Calculated properties

According to r2SCAN+U, Mn2FeTaO6 [#146] has a formation energy of -2.37 eV atom⁻¹.
At the r2SCAN+rVV10 level, BaBPO5 [P3221] shows a formation energy of -2.96 eV atom⁻¹.
At the DFT-r2SCAN level, Sc5Ir2Ga5 [#71] shows a formation energy of -0.81 eV atom⁻¹.
According to DFT-r2SCAN, Tl3Ca4O9 [#12] has a formation energy of -1.94 eV atom⁻¹.
According to r2SCAN+U, BaV4O9 [#85] has a formation energy of -2.65 eV atom⁻¹.
At the r2SCANh level, CaAl2S4 [Fddd] shows a formation energy of -1.67 eV atom⁻¹.
At the r2SCAN+U level, Gd3Cu4P4O2 [#139] shows a formation energy of -1.53 eV atom⁻¹.
According to DFT-r2SCAN, Nb6Cu7 [R-3m] has a formation energy of 0.02 eV atom⁻¹.
At the DFT-r2SCAN level, breathing pyrochlore LiInCr4S8 shows a formation energy of -1.10 eV atom⁻¹.
According to r2SCAN+U, Ni2IO6 [#5] has a formation energy of -0.72 eV atom⁻¹.
At the DFT-PBEsol level, Th3P4-type La3Te4 shows a formation energy of -1.62 eV atom⁻¹.
According to HSE06+D3, La3AlS6 [#36] has a formation energy of -2.21 eV atom⁻¹.
At the DFT-r2SCAN level, Ca2Ru2Al [Immm] shows a formation energy of -0.20 eV atom⁻¹.
According to DFT-HSE06, KClO4 [#216] has a formation energy of -0.59 eV atom⁻¹. In the lab, KClO4 (Pnma) shows a formation enthalpy of -432.8 kJ/mol (298.15 K).
According to DFT-r2SCAN, BiTiNbO6 [#1] has a formation energy of -2.63 eV atom⁻¹.
According to r2SCAN+rVV10, Y5AsTe4 [I4/mmm] has a formation energy of -1.62 eV atom⁻¹.
According to DFT-r2SCAN, Pd5Se2 [#15] has a formation energy of -0.20 eV atom⁻¹.
According to r2SCAN+rVV10, ordered YTe0.5S0.5 [#160] has a formation energy of -1.97 eV atom⁻¹.
According to r2SCAN+rVV10, CaSe [#216] has a formation energy of -1.99 eV atom⁻¹. Experimentally, CaSe (Fm-3m) has a formation enthalpy of -368.2 kJ/mol, or -1.908 eV/atom (single crystal, 298 K).
At the r2SCAN+rVV10 level, Sr2CaSb2 [#72] shows a formation energy of -1.19 eV atom⁻¹.
According to DFT-r2SCAN, KRuF6 [R-3m] has a formation energy of -2.38 eV atom⁻¹.
According to DFT-r2SCAN, La3Pd5 [#189] (spin-unpolarized) has a formation energy of -0.88 eV atom⁻¹.
According to DFT-r2SCAN, CdBeSe2 [#33] has a formation energy of -0.83 eV atom⁻¹.
At the DFT-r2SCAN level, RbSH [#11] shows a formation energy of -0.91 eV atom⁻¹. Experimentally, RbSH (R-3m) has a formation enthalpy of -62.4 kcal/mol (298 K).
At the r2SCAN+U+rVV10 level, K2TiF6 [#164] shows a formation energy of -3.52 eV atom⁻¹.
At the DFT-r2SCAN level, Sc2Zr3N4 [#12] shows a formation energy of -1.83 eV atom⁻¹.
At the DFT-r2SCAN level, Ni5ZnAl2 [#65] shows a formation energy of -0.45 eV atom⁻¹.
According to DFT-r2SCAN, SrCaGe [#62] has a formation energy of -0.73 eV atom⁻¹.
At the DFT-r2SCAN level, ordered ZnSe0.5S0.5 [#160] shows a formation energy of -0.90 eV atom⁻¹.
According to DFT-r2SCAN, Bi2Cu(SeO3)4 [#14] has a formation energy of -0.99 eV atom⁻¹.
At the rev-vdW-DF2 level, Ho2PtBr2 [#166] shows a formation energy of -1.55 eV atom⁻¹.
At the r2SCAN+rVV10 level, black P shows a formation energy of 0.00 eV atom⁻¹. Experiment gives P (red, triclinic) a formation enthalpy of -0.182 eV/atom (298 K).